- rock-salt protactinium mononitride: DFT (r2SCAN) density ρ 13.46 g/cm^3, energy relative to the most stable decomposition products -160 meV per atom, cohesive energy 7.37 eV per atom, N(E_F) 0.55 per eV per atom